Simulation summary

The (100) surface of CoNi2Si6 [I4/mmm] (5.7 Å film) was studied in DFT-r2SCAN, where its density of states within about 0.2 eV of the Fermi level equals 0.514 states/eV per atom. Within DFT-PBE, Rh3Te4 [C2/m, No. 12] is found to have a density of states within about 0.2 eV of the Fermi level of 0.549 states/eV per atom. Within PBE+D3(BJ), a two-dimensional crystal of Cr2MoS6 [C2/m, No. 12] (2 layers) is found to have a density of states within about 0.2 eV of the Fermi level of 0.529 states/eV per atom, a spin polarisation near the Fermi level of 37.57 % and a largest spin moment on one atom of 1.295 μB. Within DFT-PBE, TiNbSi4 [Amm2, No. 38] is found to have a density of states within about 0.2 eV of the Fermi level of 0.438 states/eV per atom. Within PW91, tetragonal WSi2 [I4/mmm, No. 139] is found to have a density of states within about 0.2 eV of the Fermi level of 0.084 states/eV per atom. Within DFT (LDA), a two-dimensional crystal of Ge2MnTe4 [R3m, No. 160] (2 layers) is found to have a density of states within about 0.2 eV of the Fermi level of 0.458 states/eV per atom, a spin polarisation near the Fermi level of 19.48 % and a largest spin moment on one atom of 3.287 μB. A sheet of ReSTe [R3m] (4 layers) was studied in rev-vdW-DF2, where its density of states within about 0.2 eV of the Fermi level equals 0.840 states/eV per atom. The (001) facet of Ni (5.2 Å film) was studied in revPBE, where its density of states within about 0.2 eV of the Fermi level equals 1.611 states/eV per atom, its spin polarisation near the Fermi level equals -79.11 % and its largest spin moment on one atom equals 0.782 μB. The (10-10) facet of Sc2In [P63/mmc, No. 194] (8.6 Å film) was studied in DFT-PBEsol, where its density of states within about 0.2 eV of the Fermi level equals 0.972 states/eV per atom. The (10-10) facet of MgZn2-type KAu2 (5.0 Å film) was studied in PW91 (remark: doubtful), where its density of states within about 0.2 eV of the Fermi level equals 0.423 states/eV per atom. The (001) facet of GaHg [P213, No. 198] (11.4 Å film) was studied in DFT-PBE, where its density of states within about 0.2 eV of the Fermi level equals 0.312 states/eV per atom. Within DFT-PBE, the (11-20) surface of TaSiC2 [P3m1] (6.4 Å film) is found to have a density of states within about 0.2 eV of the Fermi level of 0.280 states/eV per atom. The (10-10) facet of TaN [P63/mmc, No. 194] (5.1 Å film) was studied in DFT-PBE, where its density of states within about 0.2 eV of the Fermi level equals 0.553 states/eV per atom. The (010) facet of HfTi2NbN4 [C2/m, No. 12] (4.6 Å film) was studied in r²SCAN+SOC, where its density of states within about 0.2 eV of the Fermi level equals 0.621 states/eV per atom. Within DFT-PBEsol, the (0001) facet of Ag [R-3m, No. 166] (14.2 Å film) is found to have a density of states within about 0.2 eV of the Fermi level of 0.290 states/eV per atom. The (001) surface of TaSTe [F-43m] (16.0 Å film) was studied in DFT-r2SCAN, where its density of states within about 0.2 eV of the Fermi level equals 0.506 states/eV per atom.